Calculated properties

RuSrF6 (space group P-1); r²SCAN; ρ 4.89 g/cm^3; energy relative to competing phases -62 meV/atom; crystal binding energy relative to isolated atoms 4.54 eV/atom
HgMg2Se3 (space group P-4m2); r2SCAN+rVV10; ρ 4.98 g/cm^3; energy relative to competing phases 31 meV/atom; crystal binding energy relative to isolated atoms 3.12 eV/atom